First-principles data

## Σ85 (920)[001] symmetric tilt grain boundary in fcc Rh
DFT (r2SCAN) results
shortest Rh-Rh distance: 2.29 Å